Calculated properties

r2SCAN+D3(BJ) run on CaRh2GaSi in I4mm, (100) surface, 4.1 Å film finished: work function = 4.1 eV
rev-vdW-DF2 run on CaBi, (10-10) film, about 13 Å thick finished: work function = 3.0 eV
DFT (PBEsol) run on orthorhombic MgPd6Ag5 in Cmmm, (0 1 0) face, 6.0 Å film finished: work function = 4.9 eV
DFT (r2SCAN) run on TaNb8 in I4/mmm, (100) surface, 4.9 Å film finished: work function = 3.6 eV
DFT (PBEsol) run on orthorhombic Sc2PtPdGa4 in Amm2, (0 1 0) face, 10.6 Å film finished: work function = 4.4 eV
optB86b-vdW run on Rh2Pt in P-3m1, (0001) surface, 6.6 Å film finished: work function = 5.4 eV
hybrid DFT (HSE06) run on tetragonal Sc4SiPS2 in I-4m2, (1 0 0) face, 13.1 Å film finished: work function = 3.5 eV
DFT (r2SCAN) run on monoclinic Sn6AsTe3S2 in C2/m, (0 1 0) face, 19.1 Å film finished: work function = 4.6 eV
BEEF-vdW run on monoclinic Ca2Fe2Ge2N in C2/m, (0 1 0) face, 9.8 Å film finished: work function = 4.0 eV
DFT (PBEsol) run on tetragonal WPtCu in P4/nmm, (1 0 0) face, 5.5 Å film finished: work function = 4.8 eV
TM run on trigonal CoSeS in P3m1, 2D form, 2 layers (remark: doubtful) finished: work function = 5.4 eV
hybrid DFT (HSE06) run on tetragonal YSc2ZrSb2 in I4mm, (1 0 0) face, 6.2 Å film finished: work function = 3.4 eV